Calculations on PbMgSeTe in No. 160 with GGA-PBEsol (remark: doubtful) yield a mean electronic relative permittivity of 13.21, a mean lattice thermal conductivity at 300 K of 1.389 W/(m K), a lattice thermal conductivity across the c axis at 300 K of 1.275 W/(m K), a lattice thermal conductivity along the c axis at 300 K of 1.617 W/(m K), a mean lattice thermal conductivity at 300 K with a single isotope of each element of 1.395 W/(m K) and a long-wavelength refractive index (mean over directions) of 3.634.
Calculations on Y2O2Te in No. 164 with r²SCAN yield a mean electron effective mass of 0.63 m_e.
Calculations on BeZn3Te4 in No. 121 ((001) plane strained biaxially by -1%) with PET-OMAD-S+D3(BJ) (machine-learned potential) yield an energy relative to the unstrained cell of 1.234 meV/atom and a mean in-plane stress, positive in tension of -0.786 GPa.
With r²SCAN, we obtain for ordered MgSe0.5Te0.5 in No. 122 (at 3 GPa) a lowest optical phonon at the zone centre (negative if imaginary) of 59.59 cm⁻¹, a mean lattice thermal conductivity at 300 K of 8.016 W/(m K), a lattice thermal conductivity across the c axis at 300 K of 8.167 W/(m K), a lattice thermal conductivity along the c axis at 300 K of 7.715 W/(m K) and a mean lattice thermal conductivity at 300 K with a single isotope of each element of 8.341 W/(m K).
With MS-B86bl, we obtain for TiSi2C3 in No. 25 (remark: doubtful) a hole mass (harmonic mean over directions) of 1.037 m_e.
With r²SCAN, we obtain for CaCo2SiGa in No. 107 a formation energy of -0.39 eV/atom.
With GGA-PBEsol, we obtain for SrInAlTe4 in No. 125 a theoretical smallest direct gap of 0.924 eV.
With r²SCAN, we obtain for NaAgF2 in No. 11 (uniaxially strained by -1% along [100]) a lattice constant a of 4.634 Å, a lattice constant b of 3.267 Å, a lattice constant c of 7.048 Å, a density of 5.277 g/cm³, a mean distance to the nearest neighbour of 2.287 Å and a shortest distance from Ag to its first shell of neighbours of 2.323 Å.
Calculations on NbMo3 in No. 225 with GGA-PBEsol yield a formation energy of -0.09 eV/atom.
With Stillinger-Weber (force field), we obtain for ordered HgSe0.5Te0.5 in No. 156 a volume of 30.8 Å³/atom.
Calculations on NiAs-type TiSe in P63/mmc (-2% biaxial strain in the (11-20) plane) with LDA (remark: without LO-TO splitting) yield a highest zone-center phonon frequency of 303 cm-1.
Calculations on InAl5P3Sb3 in No. 156 with PET-MAD-S 1.6 (machine-learned potential) (remark: without LO-TO splitting) yield a highest zone-center phonon frequency of 424 cm-1.
With LDA, we obtain for LaInSe2 in No. 11 a theoretical smallest direct gap of 1.353 eV.
With PET-OMAD-S (machine-learned potential), we obtain for ordered Mg0.25Zn0.75Se0.75Te0.25 in No. 156 a lowest optical phonon at the zone centre (negative if imaginary) of 36.80 cm⁻¹.
With PET-OMat-S (machine-learned potential), we obtain for Be2PbSiP4 in No. 82 a shear modulus (Hill average) of 48.18 GPa, a Young's modulus (Hill average) of 119.0 GPa, an elastic constant C11 of 122.1 GPa, an elastic constant C12 of 50.51 GPa, an elastic constant C13 of 52.39 GPa and an elastic constant C33 of 119.8 GPa.
With GGA-PBEsol, we obtain for CsAuPbTe2 in No. 67 (at the lattice parameters of CsAuCdTe2) a lowest optical phonon at the zone centre (negative if imaginary) of -39.10 cm⁻¹.
Calculations on Mg2Ga2O5 in R3m with PBEsol+U yield a volume of 11.0 Å³/atom.
With SevenNet-0 (machine-learned potential), we obtain for Ag3SeF2 in No. 71 (remark: doubtful: it relaxed to a cell whose proportions differ from the given one's by over 8%; without LO-TO splitting) a highest zone-center phonon frequency of 231 cm-1.
With GGA-PBEsol, we obtain for Hg3ZnSe2STe in Cm a formation energy of -0.28 eV/atom.
With PET-OMat-S (machine-learned potential), we obtain for NiCo2Cd3 in No. 123 a lowest optical phonon at the zone centre (negative if imaginary) of 94.01 cm⁻¹.
With HSE06, we obtain for PdPtNi2 in No. 123 a theoretical band gap of 0.00 eV.
With rVV10, we obtain for ordered In0.5Ga0.5S0.5Te0.5 in No. 164 a shear modulus (Hill average) of 13.33 GPa, a Young's modulus (Hill average) of 34.53 GPa, an elastic constant C11 of 55.63 GPa, an elastic constant C12 of 22.34 GPa, an elastic constant C13 of 15.84 GPa and an elastic constant C33 of 38.93 GPa.
With PET-OMat-S (machine-learned potential), we obtain for ScCuMnGe2 in No. 119 (remark: without LO-TO splitting) a highest zone-center phonon frequency of 275 cm-1.
With r²SCAN+D3(BJ), we obtain for ZrSe5 in Cmcm a longest distance from Zr to its first shell of neighbours of 2.769 Å.
With MACE-MPA-0 (machine-learned potential), we obtain for Ba2Y2LiAg3 in I4mm (-1.5% uniaxial strain along [001], other dimensions held) a lowest optical phonon at the zone centre (negative if imaginary) of 41.65 cm⁻¹.
With MS0, we obtain for Zr3TaN in No. 221 a theoretical band gap of 0.00 eV.
With GGA-PBEsol, we obtain for LiCdP in No. 166 a mean electron effective mass of 0.11 m_e.
Calculations on Na2TaBiO6 in No. 146 (at 2 GPa) with r²SCAN (remark: without LO-TO splitting) yield a highest zone-center phonon frequency of 840 cm-1.
Calculations on LiMg2AlTe4 in No. 121 (at 1.5 GPa) with SevenNet-0 (machine-learned potential) yield a volume of 31.1 Å³/atom.
Calculations on Ca4CdAs in No. 123 with GGA-PBEsol yield a phonon-limited resistivity at 300 K of 26.3 μΩ cm.
With r²SCAN, we obtain for CaRhNi in No. 74 a density of states within about 0.2 eV of the Fermi level of 0.696 states/eV per atom, a Drude plasma energy (mean over directions) of 4.143 eV and a resistivity times mean free path, ρλ (mean over directions) of 12.37 10⁻¹⁶ Ω m².
Experimentally, unstrained WB (β, orthorhombic Bf CrB-type, Cmcm) has a band gap of 0 eV (metallic, no gap). Calculations on beta-WB in Cmcm (+1% uniaxial strain along [001]) with r²SCAN yield a theoretical band gap of 0.00 eV.